First-principles data

* MgO (space group Fm-3m), Mn on Mg's site, charge +1, spin 2, about D4h symmetry, nucleus: Mg with 6 O at 2.07 to 2.11 Å, 4.24 Å from the atom with the most spin, mean of 2 alike: HSE06 hybrid DFT C_Q(²⁵Mg) -1.81 MHz, electric field gradient asymmetry parameter 0.00, net unpaired spin inside the atomic Voronoi polyhedron 0.005 electrons, s-projected spin magnetization within the atom's PAW sphere 0.001 electrons, integrated p spin density inside the atomic PAW sphere 0.001 electrons, d-projected spin magnetization within the atom's PAW sphere 0.001 electrons